DFT results

When the barium-vacancy pair (Ba_Hf–V_O) in baddeleyite-type HfO2 (O site, CN = 3 (Hf), d_avg = 2.08 Å, M = 1 μB (q = +1), 0 μB (q = 0)) is calculated with HSE06 hybrid DFT (remark: one charge is never the lowest (negative U)), the mass-weighted displacement ΔQ between charge states +1 and 0 is 3.03 amu^½ Å and the largest atomic displacement between the +1 and 0 charge states is 0.30 Å.
We ran r2SCAN meta-GGA on a Zn atom (bonded to 3 O and 1 H; to 3 O without the defect; 1.82 Å from the defect) at interstitial H (charge -1; as H on metal; nearest metals Ga at 1.6 Å, Zn at 1.8 Å, Zn at 3.0 Å, Ga at 3.4 Å and Ga at 3.4 Å) in amorphous Ga-Zn oxide (Ga:Zn = 2:1) (remark: not checked against measurements; a learned potential made the glass; usually not the lowest form at this charge; without the cell's charged background, about 0.2 eV higher per unit of positive charge; with the core hole its sign may differ) and found that its initial-state chemical shift of the Zn 1s binding energy from its mean in the defect-free film is -0.38 eV and its Zn 1s binding energy shift in the initial-state approximation, relative to the same atom without the defect is -0.23 eV.
When the etch step Br2(g) → Br (on a further H) + Br (on the site's own Ge and its neighbour Ge), with the surface's Ge-Ge (the named bond) and Ge-H parted, which frees HBr (the first reaction of Br2 near the Ge-Ge dimer bond of (*Ge)2(*GeH)GeBr) on Ge(100)-(2×1):H with one H per dimer atom (1.28 nm² surface cell) is calculated with r2SCAN+rVV10 (remark: its k-points omit Γ, so the gap may be too wide), the highest occupied level of the slab relative to the vacuum level before reaction is -5.21 eV and the vacuum-referenced lowest unoccupied eigenvalue of the slab prior to the step is -3.82 eV.
When a free-standing wire, 0.82 nm across and running along [0001], of VSi2 (space group #180) (periodic V9Si18 cell of 27 atoms, current parallel to the wire, at 300 K) is calculated with PBEsol on rescaled r2SCAN geometries (remark: not checked against measurements; another spin state competes), the ballistic conductance is 1.79 G₀, the ballistic electrical conductance divided by cross-section area is 0.260 ×10¹⁵ S/m², the ballistic conductance per unit area relative to bulk is 0.595, the conductivity normalised by its bulk value at the same constant τ is 0.226 and the majority-spin ballistic conductance fraction G_maj/(G_maj + G_min) is 53 %.
When N on O's site next to interstitial Cu in alpha-Al2O3 (space group R-3c) (charge -1, spin 1/2, about C1 symmetry, nucleus: Cu with 1 N at 1.93 Å, 3 O at 2.01 to 2.29 Å and 2 Al at 2.12 to 2.25 Å, part of the defect, 2.12 Å from the atom with the most spin) is calculated with HSE06 hybrid DFT (remark: not checked against measurements; this charge is never the stable one), the e²Qq/h for ⁶³Cu is 55.1 MHz and the quadrupole asymmetry parameter is 0.37.
We ran RPBE//rev-vdW-DF2 on the reaction Hf(cyclo[CCHCHCHCH])CpCl* → HfCpCl* + cyclo[CCHCHCHCH]* on Hf/N-terminated HfN(100) (remark: this method puts whole depositions too far uphill) and found that its ΔE_r (each adsorbed species calculated separately) is 0.67 eV.
We ran RPBE on r2SCAN geometries on the recoil ejection of GaCl from the surface of rearranged form of bare β-Ga2O3(010), then modified (O replaced by 2 Cl: 0.7 per nm²) (whole GaCl group kicked away from the surface along its normal, ligands shared with neighbours included, 3 Ga-O and 1 Cl-Ga surface bonds, Ga 0.93 Å below the topmost atom, 1.37 nm² slab cell at 0 K) (remark: not checked against measurements) and found that its E_removal (neutral GaCl to infinite separation, unrelaxed) is 6.19 eV.
We ran r2SCAN+rVV10 on the band of the rock of SH2 bonded to Zn (mixed with the wag of SH2 bonded to Zn; 3 modes per cell) at the reacting site before the step S-H* + SiMe3(NMe2) → S-SiMe3* + HNMe2 on cubic (zinc-blende) ZnS(110) with H2S adsorbed two-thirds molecularly and one-third dissociatively as SH and H, at one molecule per surface Zn site (cell area 1.2 nm²) (remark: not checked against measurements) and found that its per-cell infrared absorption intensity for light polarized normal to the surface is 3.3 km/mol.
When ZrO2:Ca (Pca2₁, 6.25% cation-site substitution, 3.12% of O sites vacant for charge balance) ((001) film, biaxial strain ε = +2%, one quasi-random cation arrangement in a Zr30Ca2O62 cell) is calculated with r2SCAN+rVV10 (remark: the polar phase is strongly distorted), the effective CN of Ca is 6.7, the mean bond length around Ca is 2.386 Å, the effective CN of Zr is 6.4, the mean bond length around Zr is 2.153 Å, the effective CN of O is 3.3 and the mean bond length around O is 2.160 Å.
When W(NtBu)2(NMe2)2 adsorbed on a free monolayer of WS2 (undissociated, 0.72 molecules/nm²) is calculated with r2SCAN+rVV10, the Bader net charge on the adsorbed molecule or its fragments is 0.01 e and the adsorption-induced vacuum level shift is -0.20 eV.
When an ordered monolayer of the sulfonic acid C8H18O3S (R-SO3H → RSO3* + ½ H2, R = octyl) on clean Ta(110) single-crystal surface (3.72 molecules/nm², 2 per cell) is calculated with optB88-vdW on rev-vdW-DF2 geometries (remark: not checked against measurements; noisy by about 0.05 eV), the bare-substrate work function is 4.99 eV.
When the non-polar Pbcn phase of HfO2 with 3.12% of the cations replaced by Al and 3.12% by P (no applied stress, one SQS realization with cell contents Hf30AlPO64) is calculated with r2SCAN meta-GGA (remark: not checked against measurements), the shortest axis of the pseudocubic unit cell is 4.872 Å, the pseudocubic lattice parameter b_pc, with a_pc ≤ b_pc ≤ c_pc is 5.169 Å and the longest pseudocubic lattice constant is 5.681 Å.
We ran ωB97M(2) with measured sublimation enthalpies on the reaction 2 Cu(hfac)(cod)(g) → Cu(s) + Cu(hfac)2(g) + 2 cod(g) (cod: 1,5-cyclooctadiene, hfac: hexafluoroacetylacetonate) (remark: the same calculation in ωB97M-V missed its lab check) and found that its reaction enthalpy at 298 K is 1.67 eV.
We ran harmonic transition-state theory on RPBE//rev-vdW-DF2 on the reaction Ni(CH3N(CH3)CH2C(CH3)O)(dmap)* → Ni(dmap)* + CH3N(CH3)CH2C(CH3)O* on Ni(111) (dmap: 1-dimethylamino-2-propoxide) (remark: no saddle was found on the path) and found that its lg(k_fwd/s⁻¹) at 200 °C is 8.8, its lg(k_fwd/s⁻¹) at 300 °C is 9.8 and its lg(k_fwd/s⁻¹) at 400 °C is 10.5.
When gaseous Fe(CO)3(thf)⁻ (doublet, anion of: tricarbonyl(tetrahydrofuran)iron) is calculated with ωB97X-D3(BJ), the highest Hirshfeld spin population on one carbonyl ligand is -0.12 and the Hirshfeld spin population on the tetrahydrofuran ligand is 0.02.
When the vacancy-hydrogen pair (V_N–H_i) in h-BN (at the measured lattice, charge 0, atom: B with 2 N at 1.44 to 1.51 Å, 1.3 Å from the defect) is calculated with r2SCAN ΔSCF (remark: such values missed their lab check, which had only other elements), the change in boron 1s binding energy from its perfect-crystal value is -0.12 eV, the B 1s initial-state CLS vs. defect-free bulk is 0.68 eV and the ΔE_B(B 1s) due to final-state effects (vs. the pristine host) is -0.80 eV.
When Al/Ru-terminated RuAl(110) with adsorbed AlF3 is calculated with rev-vdW-DF2, the ΔZPE of adsorption is 0.01 eV, the net adsorbate charge (Bader partitioning of the electron density) is -0.27 e, the adsorption-induced work function shift Δφ for a surface area of 1.01 nm² per adsorbate is 0.87 eV and the ω_max of the adsorbate (harmonic) is 817 cm-1.
When the reaction F* + H* → HF(g) (recombinative desorption) at facing atoms of two dimer rows (Si-F and Si-H) on otherwise clean Si(001)-(2×1) surface (2.36 nm² surface cell) is calculated with r2SCAN+rVV10, the ΔE_ZPE of activation is -0.14 eV.
We ran DFT (PBEsol) on a single cobalt adatom at an A-type step, with its square microfacet, on Pt(111) (remark: the same calculation in r2SCAN+rVV10 missed its lab check on metal adatoms) and found that its adatom adsorption energy at the lower step edge, referenced to the isolated atom (negative if bound) is -5.456 eV.
We ran r2SCAN meta-GGA on the magnesium-vacancy pair (Mg_Si–V_C) in 4H-SiC (space group #186) (4H, q = 0, C site (4 × Si at 1.88–1.90 Å) + Si site (4 × C at 1.88–1.89 Å)) (remark: the vacancy's electrons may be shared out unevenly) and found that its C Bader charge averaged over 2 atoms located 3.6 Å from the center of the defect is -2.71 e and its C Bader charge averaged over 2 atoms located 3.8 Å from the center of the defect is -2.71 e.
We ran RPBE//rev-vdW-DF2 on cyclo-[CH2CH2CH2CH2CH] on Al-terminated NiAl(100) (remark: the same calculation in rev-vdW-DF2 missed its lab check) and found that its formation energy w.r.t. CH4(g) + H2(g) is 4.36 eV.
We ran DFT (PBEsol) on antipolar orthorhombic Pbca HfO2 with an yttrium cation fraction of 6.25% and a compensating oxygen-vacancy concentration of 1.56% of O sites (epitaxially strained to the (111) plane of the polar phase at +2% biaxial strain, in its own lowest-energy orientation, single Hf30Y2O63 SQS) (remark: not checked against measurements) and found that its energy relative to the polar orthorhombic Pca2_1 film is -7.2 meV per formula unit.
We ran r2SCAN meta-GGA on ordered Fe-for-Ti substitution (1 per 8 Ti sites) in TiN (space group #225) (neutral Ti7FeN8 cell of symmetry Fm-3m, in tension along [100], other stresses relaxed) and found that its transverse strain along [010] at 1% tensile strain is -0.2 %, its transverse strain along [010] at 2.5% tensile strain is -0.5 %, its transverse strain along [010] at 5% tensile strain is -0.9 %, its transverse strain along [010] at 7.5% tensile strain is -1.3 %, its transverse strain along [010] at 10% tensile strain is -1.6 % and its transverse strain along [010] at 12.5% tensile strain is -1.9 %.
When the gas-phase abstraction reaction of O atoms with B(CH3)3 to give B(CH2)(CH3)2 and OH is calculated with ωB97M-V//ωB97X-D3(BJ), the Eckart tunnelling correction κ for the highest-energy TS at 100 °C is 2.8, the Eckart tunnelling correction κ for the highest-energy TS at 200 °C is 1.9, the Eckart tunnelling correction κ for the highest-energy TS at 300 °C is 1.6 and the Eckart tunnelling correction κ for the highest-energy TS at 400 °C is 1.4.